First-principles data

PBEsol run on GaAl4Sb5 (I-4m2, no. 119) finished: mean electron mass = 0.12 m_e
Hartree-Fock run on LiTaRuPb (F-43m, no. 216) finished: calculated band gap = 6.14 eV
PBEsol run on BeSiSb2 (I-42d, no. 122) finished: elastic Debye temperature = 333.1 K
HSE06 run on WCuAl2 (I4/mmm, no. 139) finished: energy of formation = 0.05 eV/atom